Task: estimate the r2SCAN result for V2WRu (P4/mmm).
Answer: average interband ε₂ between 800 and 2500 nm 75